DFT results

## Ti2Mo7CuGe5C6 in P31m
r²SCAN results
ρ_calc: 7.62 g/cc
decomposition energy ΔEd (compound minus competing phases): 127 meV atom⁻¹
cohesive energy Ec: 5.81 eV/atom
density of states at the Fermi energy: 0.34 per eV per atom